Simulation summary

DFT (r2SCAN) run on Ti2Pt2GeSi (space group R3m) finished: lowest optical phonon at the zone centre (negative if imaginary) = 60.48 cm⁻¹
DFT (r2SCAN) run on ordered Ga0.8Al0.2P (space group R3m, #160) finished: lowest optical phonon at the zone centre (negative if imaginary) = 60.03 cm⁻¹, mean lattice thermal conductivity at 300 K = 58.04 W/(m K), lattice thermal conductivity across the c axis at 300 K = 65.84 W/(m K), mean lattice thermal conductivity at 300 K with a single isotope of each element = 60.74 W/(m K)
PET-OMat-S (machine-learned potential) run on Ag3CuIn2 (space group Pm), +1.5% shear strain between [001] and [010] finished: lowest optical phonon at the zone centre (negative if imaginary) = 43.77 cm⁻¹
DFT (PBEsol) run on ZnCdMgS3 (space group P3m1, #156) finished: lowest optical phonon at the zone centre (negative if imaginary) = 42.26 cm⁻¹, mean electronic relative permittivity = 5.449, long-wavelength refractive index (mean over directions) = 2.334
DFT-LDA run on TiCdN2 (space group R-3m, #166) finished: lowest optical phonon at the zone centre (negative if imaginary) = -146.9 cm⁻¹
DFT (r2SCAN) run on FeB (space group P-6m2, #187), (11-20) biaxial strain, ε = +0.75% finished: lowest optical phonon at the zone centre (negative if imaginary) = 556.6 cm⁻¹
DFT (PBEsol) run on Ag2Pt5Pd (space group Immm, #71), under uniaxial strain of +0.8% in the [001] direction finished: lowest optical phonon at the zone centre (negative if imaginary) = 77.12 cm⁻¹
hybrid DFT (HSE06) run on rutile NbO2, using the MoO2 cell parameters finished: lowest optical phonon at the zone centre (negative if imaginary) = 124.5 cm⁻¹
DFT (PBEsol) run on tetragonal BaO2 (space group I4/mmm, #139), under uniaxial strain of +0.75% in the [110] direction finished: lowest optical phonon at the zone centre (negative if imaginary) = 145.7 cm⁻¹
DFT (r2SCAN) run on ordered Ga0.5Al0.5As (space group P3m1, #156) finished: lowest optical phonon at the zone centre (negative if imaginary) = 64.61 cm⁻¹, mean lattice thermal conductivity at 300 K = 44.33 W/(m K), lattice thermal conductivity across the c axis at 300 K = 47.93 W/(m K), mean lattice thermal conductivity at 300 K with a single isotope of each element = 45.19 W/(m K); vs measured: Ga0.5Al0.5As (alloy, F-43m): thermal conductivity 11 W/(m K) (alloy)
hybrid DFT (HSE06) run on ZnMgLa2N (space group P4/mmm, #123), at 3 GPa finished: lowest optical phonon at the zone centre (negative if imaginary) = -46.71 cm⁻¹
DFT (PBEsol) run on V3HfP2 (space group I4mm, #107), (110) biaxial strain, ε = -1.5% finished: lowest optical phonon at the zone centre (negative if imaginary) = 126.7 cm⁻¹
hybrid DFT (HSE06) run on Rh2BaO6 (space group P-31m, #162), using the CaRh2O6 cell parameters finished: lowest optical phonon at the zone centre (negative if imaginary) = 73.47 cm⁻¹
DFT (r2SCAN) run on monoclinic NbAlO4, (001) biaxial strain, ε = -2% finished: lowest optical phonon at the zone centre (negative if imaginary) = 133.7 cm⁻¹, mean electronic relative permittivity = 3.884, long-wavelength refractive index (mean over directions) = 1.971
DFT (r2SCAN) run on NbLaBa2O6 (space group R-3, #148), (0001) biaxial strain, ε = +0.8% finished: lowest optical phonon at the zone centre (negative if imaginary) = 51.00 cm⁻¹, mean electronic relative permittivity = 4.486, long-wavelength refractive index (mean over directions) = 2.118, birefringence (extraordinary less ordinary index) = -0.026
DFT (PBEsol) run on TiSi2C3 (space group P6_3mc, #186), under uniaxial strain of +1% in the [0001] direction finished: lowest optical phonon at the zone centre (negative if imaginary) = 46.61 cm⁻¹, mean lattice thermal conductivity at 300 K = 115.5 W/(m K), lattice thermal conductivity across the c axis at 300 K = 149.2 W/(m K), lattice thermal conductivity along the c axis at 300 K = 48.25 W/(m K), mean lattice thermal conductivity at 300 K with a single isotope of each element = 129.3 W/(m K)
rVV10 run on rhombohedral Sb2Te3 (space group R-3m), +1.6% uniaxial strain along [1-100] finished: lowest optical phonon at the zone centre (negative if imaginary) = 44.55 cm⁻¹
DFT (r2SCAN) run on BaCuIn (space group P-6m2) finished: lowest optical phonon at the zone centre (negative if imaginary) = 87.20 cm⁻¹
DFT (PBEsol) run on Al3Rh (space group C2/c, #15) finished: lowest optical phonon at the zone centre (negative if imaginary) = 115.2 cm⁻¹, electron-phonon coupling constant λ = 0.394, electrons' mean free path at 300 K = 6.789 nm
HISS run on NaMoTl2F6 (space group Fm-3m) finished: lowest optical phonon at the zone centre (negative if imaginary) = 18.20 cm⁻¹
DFT (PBEsol) run on TaCu5Al4 (space group P4/mmm) finished: lowest optical phonon at the zone centre (negative if imaginary) = 69.29 cm⁻¹
PET-OMat-S (machine-learned potential) run on AlGa2NSb2 (space group Imm2, #44) finished: lowest optical phonon at the zone centre (negative if imaginary) = 53.96 cm⁻¹
DFT (r2SCAN) run on Al2Tl2TeSe3 (space group P3m1) finished: lowest optical phonon at the zone centre (negative if imaginary) = 30.62 cm⁻¹
DFT (r2SCAN) run on Li2GeSSe2 (space group Imm2) finished: lowest optical phonon at the zone centre (negative if imaginary) = 46.77 cm⁻¹
DFT (r2SCAN) run on K2Na2HgAs2 (space group R-3m) finished: lowest optical phonon at the zone centre (negative if imaginary) = 32.96 cm⁻¹
r2SCAN+rVV10 run on HgGeS (space group P3m1, #156) finished: lowest optical phonon at the zone centre (negative if imaginary) = 22.28 cm⁻¹
DFT (r2SCAN) run on PbZrSrO5 (space group P-1, #2), using the CaZrPbO5 cell parameters finished: lowest optical phonon at the zone centre (negative if imaginary) = -37.09 cm⁻¹, mean electronic relative permittivity = 4.772, long-wavelength refractive index (mean over directions) = 2.184
DFT (r2SCAN) run on ZnNi6W (space group P4/mmm, #123), (001) biaxial strain, ε = -1% finished: lowest optical phonon at the zone centre (negative if imaginary) = 135.2 cm⁻¹
DFT-LDA run on stannite SnCdCu2S4 finished: lowest optical phonon at the zone centre (negative if imaginary) = 60.46 cm⁻¹
DFT (PBEsol) run on ordered Sn0.5Ge2.5C (space group Cmm2, #35), at 2 GPa (remark: doubtful: the cell's symmetry or starting geometry may have kept it from a lower structure) finished: lowest optical phonon at the zone centre (negative if imaginary) = 70.18 cm⁻¹
MACE-MPA-0 (machine-learned potential) run on RbHI2 (space group I4/mcm, #140), using the CsHI2 cell parameters finished: lowest optical phonon at the zone centre (negative if imaginary) = 13.00 cm⁻¹
hybrid DFT (HSE06) run on Cd5OTe4 (space group I-4m2, #119) finished: lowest optical phonon at the zone centre (negative if imaginary) = 23.89 cm⁻¹